Sn at the (11-21)[1-100] symmetric tilt grain boundary in hcp Ru, substituting for Ru on the boundary plane, one solute atom per 0.84 nm²; r²SCAN (remark: this method missed its lab check); solute segregation energy, referenced to a substitutional site in bulk Ru (negative values favour segregation) -0.45 eV